DFT results

MnRhIrGa (F-43m, cubic) / r2SCAN / reflectance at 450 nm 50 % / reflectance at 550 nm 51 % / reflectance at 633 nm 49 % / reflectance at 650 nm 50 %
Ta7Fe6 (R-3m) / r2SCAN / elastic modulus c11 363 GPa / elastic modulus c12 131 GPa / elastic modulus c13 123 GPa / elastic modulus c33 337 GPa / elastic modulus c44 73.5 GPa / elastic modulus c14 0.2 GPa
Y4Zn2S (C2/m, monoclinic) / r2SCAN / plasma energy 2.20 eV / square root of the mean-square Fermi velocity 3.12 ×10⁵ m/s / product of resistivity and mean free path 35.6 ×10⁻¹⁶ Ω m² / ħω_p,min 1.00 eV / ħω_p (max) 3.44 eV / ρ0λ along the best axis 15.5 ×10⁻¹⁶ Ω m²
La2Pt4Zn3In (P-4m2) / r2SCAN / formation energy from the elements -0.88 eV per atom